Calculated properties

TM run on Cd2 O6 Sb1 Y1 (space group R3), neutral missing Sb atom, simulation box of 40 atoms finished: total magnetization of the cell = 5 μB, highest spin magnetic moment among all atomic sites = 0.604 μB
r2SCAN+rVV10 run on cadmium diarsenide (CdAs2) (space group I4_122), Mn substituting for As, 1 out of 16 finished: total magnetization of the cell = 4 μB, highest spin magnetic moment among all atomic sites = 3.897 μB
PBEsol run on Rb2CuF5 (space group P4/mmm), neutral Cu interstitial, 32-atom cell finished: total magnetization of the cell = 0.976 μB, highest spin magnetic moment among all atomic sites = 0.877 μB
mBJ run on alpha-TeO2 (space group P41212), Mo substituting for Te, 12.5% Mo finished: total magnetization of the cell = 2 μB, highest spin magnetic moment among all atomic sites = 1.692 μB
r2SCAN run on In3Ga2P5 (space group C2), neutral In vacancy (site 2 of 2), 30-atom cell (remark: doubtful: the moment doesn't fit the electron count, so bands are partly filled on this k-mesh) finished: total magnetization of the cell = 2.884 μB, highest spin magnetic moment among all atomic sites = 0.422 μB
PBEsol run on Mg1 Pb7 Se8 (space group P-1), neutral Pb-on-Se antisite defect (site 3 of 4), simulation box of 32 atoms (remark: doubtful: the moment doesn't fit the electron count, so bands are partly filled on this k-mesh) finished: total magnetization of the cell = 1.108 μB, highest spin magnetic moment among all atomic sites = 0.223 μB
optPBE-vdW run on Ce1 Mg1 Ni4 (space group F-43m), Li substituting for Mg, 1 out of 8 (remark: doubtful) finished: total magnetization of the cell = 1.022 μB
HSE06 run on CsCl-type CoSi (space group Pm-3m), Nb substituting for Co, 6.25% Nb (remark: doubtful) finished: total magnetization of the cell = 12.62 μB, highest spin magnetic moment among all atomic sites = 1.134 μB
PBEsol run on indium pyrosilicate (In2Si2O7) (space group C2/m), Fe substituting for Si, 1 out of 8 finished: total magnetization of the cell = 4 μB, highest spin magnetic moment among all atomic sites = 2.815 μB
r2SCAN run on RbSb (space group P21/c), Si substituting for Sb (8-fold site), 1 in 16 finished: total magnetization of the cell = 1 μB, highest spin magnetic moment among all atomic sites = 0.290 μB
r2SCAN+D3(BJ)-ATM run on O12 Re1 Sc6 (space group R-3), neutral missing Sc atom, simulation box of 38 atoms finished: total magnetization of the cell = 1 μB, highest spin magnetic moment among all atomic sites = 0.694 μB
rMS-RPBEl run on caesium hexachloroantimonate (CsSbCl6) (space group R-3), neutral missing Cs atom, simulation box of 32 atoms finished: total magnetization of the cell = 1.006 μB, highest spin magnetic moment among all atomic sites = 0.041 μB
PBEsol run on barium metatitanate (BaTiO3) (space group Amm2), Ir substituting for Ti, 25% Ir doping finished: total magnetization of the cell = 1 μB, highest spin magnetic moment among all atomic sites = 0.464 μB
BEEF-vdW run on Ca2 Ge1 S4 (space group P2_1), As substituting for S (site 3 of 4), 1 out of 16 finished: total magnetization of the cell = 0.999 μB, highest spin magnetic moment among all atomic sites = 0.346 μB
PBEsol run on orthorhombic MgSiN2 (space group Pna21), Sb substituting for Mg, 25% Sb (remark: doubtful: the moment doesn't fit the electron count, so bands are partly filled on this k-mesh) finished: total magnetization of the cell = 0.893 μB, highest spin magnetic moment among all atomic sites = 0.122 μB
PBEsol run on Mg2PN3 (space group Cmc21), B substituting for P, 1 in 6 (remark: doubtful: the moment doesn't fit the electron count, so bands are partly filled on this k-mesh) finished: total magnetization of the cell = 1.481 μB, highest spin magnetic moment among all atomic sites = 0.321 μB
PBEsol run on Ag1 Cu1 Ge1 Hg1 S4 (space group I-4), Pt substituting for Cu, 1 out of 4 (remark: doubtful) finished: total magnetization of the cell = 0.168 μB, highest spin magnetic moment among all atomic sites = 0.052 μB
HISS run on Se6 Ti1 V2, Bi substituting for vanadium in a sheet, 1 out of 6 finished: total magnetization of the cell = 7.506 μB, highest spin magnetic moment among all atomic sites = 1.897 μB
r2SCAN run on RhCoNi4Al6 (space group Pmm2), neutral Ni vacancy (site 4 of 4), 24-atom cell (remark: doubtful) finished: total magnetization of the cell = 2.245 μB
r2SCAN run on Ba4 Ni1 O8 Sb1 (space group Cmmm), neutral missing O atom (next to 1 Sb), simulation box of 28 atoms finished: total magnetization of the cell = 1.998 μB, highest spin magnetic moment among all atomic sites = 1.254 μB
optB86b-vdW run on B1 Ba1 Li1 O3 (space group P2_1/c), Ge substituting for B, 1 out of 8 finished: total magnetization of the cell = 1 μB, highest spin magnetic moment among all atomic sites = 0.251 μB
HSE06 run on Li2MgIrO4 (space group P2/m), neutral Li vacancy (site 2 of 2), 32-atom cell finished: total magnetization of the cell = 5 μB, highest spin magnetic moment among all atomic sites = 0.797 μB
LDA run on H5 K3 Mn1 (space group I4/mcm), neutral Mn self-interstitial, simulation box of 36 atoms (remark: not the ground state) finished: total magnetization of the cell = 21 μB, highest spin magnetic moment among all atomic sites = 4.583 μB
r2SCAN run on Ge1 O8 Ti1 Zr2 (space group C2/m), neutral missing Zr atom, simulation box of 36 atoms finished: total magnetization of the cell = 4 μB, highest spin magnetic moment among all atomic sites = 0.619 μB